Calculated properties

With r2SCAN, we obtain for Ag3GeO5Sc (Cm) a ΔHf of -1.56 eV atom⁻¹. Calculations on Al7C (P-1) with r2SCAN yield a ΔHf of 0.01 eV atom⁻¹. With r2SCAN, we obtain for AgCoMoSiVZn (P1) a ΔHf of -0.23 eV atom⁻¹. Calculations on Y3ScSi3 (P63/mcm) with r2SCAN yield a ΔHf of -0.67 eV atom⁻¹. With r2SCAN, we obtain for Fe2Ga2Ge3 (C2/m) a ΔHf of -0.01 eV atom⁻¹. With r2SCAN, we obtain for CaF2OPt (Pmm2) a ΔHf of -2.65 eV atom⁻¹. With r2SCAN, we obtain for C3OsRe4W (Cmc21) a ΔHf of -0.03 eV atom⁻¹. Calculations on CoGeSn (P4/nmm) with r2SCAN yield a ΔHf of 0.20 eV atom⁻¹. Calculations on Bi3GdO6 (P-42m) with r2SCAN+rVV10 yield a ΔHf of -1.96 eV atom⁻¹. Calculations on AgNiO5Y2 (C2/m) with r2SCAN+U yield a ΔHf of -2.41 eV atom⁻¹. Calculations on V2CS2 (P-3m1) with r2SCAN yield a ΔHf of -0.86 eV atom⁻¹. With r2SCAN+U+rVV10, we obtain for Mg2MnO6Sn (P63/mcm) a ΔHf of -2.20 eV atom⁻¹. Calculations on BPt2Ta (P-1) with r2SCAN yield a ΔHf of -0.60 eV atom⁻¹. Calculations on Ga5Ge2 (Aem2) (NSP calculation) with r2SCAN yield a ΔHf of 0.02 eV atom⁻¹. Calculations on Fe3RhSi4 (R3) with r2SCAN yield a ΔHf of -0.39 eV atom⁻¹. With r2SCAN+U, we obtain for BaMnNbO5 (P-1) a ΔHf of -2.87 eV atom⁻¹.